compound  symmetry  case  method  remark  result
bilayer of GaSe-type GaInS2 (S-Ga-In-S from the bottom) midway between AbbA BccB and AbbA CaaC stacking  -  sites lettered from the bottom, anions in capitals  DFT-LDA  not checked against measurements  energy relative to AbbA BccB stacking 18.33 meV per unit cell; interlayer spacing between the facing atomic planes 3.049 Å; electrostatic potential step (vacuum above minus below) -727.1 mV
Rh  Fm-3m  randomly placed Ru atoms on Rh sites, 25.0 per 100 lattice sites, atoms at rest, averaged over directions  LDA + Kubo-Greenwood on PBEsol geometries  -  residual resistivity 8.2 μΩ cm; residual resistivity per defect concentration 0.33 μΩ cm per % of sites
RuAl(110)/Pca2_1-Hf0.5Zr0.5O2(001)/RuAl(110) heterostructure under short-circuit boundary conditions  -  8 cation planes thick, ordered alloy, CsCl-type RuAl strained to fit the film, abrupt single-domain model, polarization counted from cubic fluorite, with 1 O added for each outermost cation at its top interface, polarized away from the top interface, planes counted from the interface that the polarization points away from  r2SCAN+rVV10  not checked against measurements; an electrode reconstructed  mean cation Bader charge in cation plane 1 2.66 e; mean cation Bader charge in cation plane 2 2.67 e; mean cation Bader charge in cation plane 3 2.67 e; mean cation Bader charge in cation plane 4 2.67 e; mean cation Bader charge in cation plane 5 2.67 e; mean cation Bader charge in cation plane 6 2.67 e
adsorbate-free TiN(100)  -  ordered monolayer of the phosphonic acid C11H23O3P (R-PO(OH)2 → RPO3H* + ½ H2, R = undec-10-enyl), 3.74 molecules per nm², 1 per cell  BEEF-vdW on rev-vdW-DF2 geometries  this kind of calculation missed its lab check; such changes were mostly too negative  change in work function on coating 0.79 eV
one Li atom on free-standing monolayer 1H-MoSe2 with one Se vacancy in the upper face  -  where it lands from above  r2SCAN+rVV10  -  shortest Li-Se distance 2.87 Å
SiO2 on Si0.75Ge0.25(110) strained to Si  -  O atom (bonded to 2 Si at 1.61 Å with an angle of 146°; 3.5 Å from the defect's centre; 5.0 Å into the amorphous SiO2 from the interface) at an O vacancy (charge 0; 3.4 Å into the amorphous SiO2 from the interface) in a stack  PBEsol ΔSCF on HSE06 geometries  atoms' shifts narrowly missed their lab check; one small model of the interface  core-level O 1s binding-energy shift (relative to the mean line inside the amorphous SiO2 without the defect) -0.19 eV; initial-state part of the O 1s shift (relative to the mean line inside the amorphous SiO2 without the defect) -0.08 eV; final-state (screening) part of the O 1s shift (relative to the mean line inside the amorphous SiO2 without the defect) -0.11 eV
4H-silicon carbide  P63mc  Ni_i center, 4H polytype, charge 0, atom: C with 4 Si at 1.82 to 1.97 Å and 1 Ni at 1.98 Å, 2.0 Å from the defect  DFT (r2SCAN)  -  Bader charge of C (ground state) -2.67 e; change in the Bader charge of C (from the perfect crystal) 0.10 e
m-hafnia  -  Na_Hf center, charge -3, C1 symmetry  HSE06 at r2SCAN's lattice  -  mean distance from Na to 3 O neighbours (for the defect's Na) 2.226 Å